Calculated properties

Compound, Symmetry, Theory, Modulus of rigidity [GPa], Young's modulus E [GPa]
monoclinic FeBi₃O₇, P2₁, r2SCAN+U, 51, 130